Calculated properties

gas-phase silylation Ni(dmap)2 + SiH2Cl2 → Ni(SiHCl2)(dmap) + Hdmap, Hdmap: 1-dimethylamino-2-propanol, dmap: 1-dimethylamino-2-propoxide by ωB97M-V//ωB97X-D3(BJ) (ωB97X-V for some structures) (remark: not checked against measurements) → ΔHTS (T = 298 K, triplet, step 1/2, rel. to separated reactants) 40.8 kJ/mol
gas-phase reaction Ru(EtCp)(dmpd) + Si(NH2)4 → Ru(dmpd)(NH2) + Si(NH2)3(cyclo[C(CH2CH3)CHCHCHCH]), second reactant: a molecular model of an amino group; surface modeled: silicon nitride; dmpd: 2,4-dimethylpentadienyl by ωB97M-V//ωB97X-D3(BJ) (remark: not checked against measurements; another of the model's groups binds in the highest saddle, which may lie too low; a lower saddle may exist) → enthalpy of the singlet transition state for step 2 of 2 relative to the separated reactants at 298 K 220.3 kJ/mol
RuOF4 + Al(CH3)2Cl → RuOClF3 + Al(CH3)2F (gas-phase ligand exchange) by CCSD(T)//ωB97X-D3(BJ) (remark: not checked against measurements; its basis overbinds saddles with such heavy atoms, so the barrier is probably too low) → enthalpy of the singlet transition state for step 1 of 2 relative to the separated reactants at 298 K -43.0 kJ/mol
the gas-phase silylation Ir(EtCp)(CO)2 + SiH4 → Ir(SiH3)(CO)2 + EtCpH, EtCpH: 1-ethylcyclopentadiene by PW6B95-D3(BJ)//ωB97X-D3(BJ) (remark: not checked against measurements) → enthalpy of the singlet transition state for step 2 of 2 relative to the separated reactants at 298 K 129.7 kJ/mol